| formula | space group | system | measured | theory | remark | result |
|---|---|---|---|---|---|---|
| Al$_2$O$_6$SrZr | Imm2 | biaxially strained by -0.8% in the (001) plane | - | MACE-MPA-0 (machine-learned potential) | - | strain energy per atom 1.364 meV atom⁻¹; average in-plane stress (tensile positive) -2.602 GPa |
| CoMnP | Pnma | biaxially strained by -1.5% in the (001) plane | - | PBE | doubtful | strain energy per atom 5.909 meV atom⁻¹ |
| O$_6$SnSrTi$_2$ | I$\bar{4}$2m | - | - | MACE-MPA-0 (machine-learned potential) | - | lowest optical-branch frequency at the BZ center (negative for an imaginary mode) -155.2 cm^-1 |
| Ge3Si3N8 | R3 | -3.6% biaxial strain in the (0001) plane | - | HSE06@PBE | - | theoretical bandgap 4.6 eV |
| Nb$_3$W | P4/mmm | biaxially strained by -0.8% in the (100) plane | - | PBEsol | without LO-TO splitting | top zone-centre optical mode 247 cm^-1 |
| ordered Si$_{0.5}$Ge$_{0.5}$ | Pm | - | - | PET-OMat-S (machine-learned potential) | - | G$_H$ 52.16 GPa; Young's modulus (Voigt–Reuss–Hill average) 126.2 GPa; Voigt-Reuss-Hill Poisson ratio ν$_{VRH}$ 0.210; empirically estimated Vickers hardness 7.877 GPa; polycrystalline longitudinal elastic wave velocity v$_l$ 6.107 km/s; polycrystalline transverse sound velocity 3.701 km/s |
| CdO$_4$Pb$_3$ | - | two-dimensional crystal | - | rev-vdW-DF2 | - | E$_{vac}$ − E$_{VBM}$ 4.2 eV |
| Hf$_2$O$_7$SSi$_2$ | Cm | - | - | PBE0@PBE | - | theoretical minimum direct band gap 5.973 eV |
| AgAl$_3$ | C2/m | biaxially strained by +1.6% in the (001) plane | - | PBEsol | - | strain energy per atom 3.441 meV atom⁻¹; average in-plane stress (tensile positive) 2.213 GPa |
| Ge$_2$SbTa | R3m | - | - | PBE | - | density of states within about 0.2 eV of the Fermi energy 0.575 states/eV per atom; average v$_F$ 3.602 10⁵ m/s |
| TiO2 | Fd-3m | -0.8% uniaxial strain along [001] | unstrained TiO2 (phase not stated): band gap = 3.0 eV (298 K) | HSE06 | - | theoretical bandgap 4.7 eV |
| awaruite (FeNi$_3$) | - | - | FeNi3 (phase not stated): Debye temperature = 400 K (calorimetric, approximate value, specific heat) | PBE | - | elastic Debye temperature θ$_D$ 493.3 K |
| AlClO | Pmmn | +1% uniaxial strain parallel to [100] | - | PBE+D3 | - | strain energy per atom 0.801 meV atom⁻¹; longitudinal stress in uniaxial tension (+) or compression (−) 1.686 GPa |
| CdSSe$_4$Zn$_4$ | Imm2 | under +3.6% shear between [001] and [100] | - | PBE | - | orientationally averaged effective hole mass (harmonic average) 0.253 m_e |
| Ca2ScNbO6 | Pmm2 | - | - | MACE-MPA-0 (machine-learned potential) | - | G$_H$ 35.37 GPa; Young's modulus (Voigt–Reuss–Hill average) 92.97 GPa; Voigt-Reuss-Hill Poisson ratio ν$_{VRH}$ 0.314; polycrystalline longitudinal elastic wave velocity v$_l$ 5.904 km/s; polycrystalline transverse sound velocity 3.074 km/s; elastic Debye temperature θ$_D$ 425.6 K |
| P$_2$Y | P6/mmm | - | - | PBEsol | - | heat of formation -0.8 eV per atom |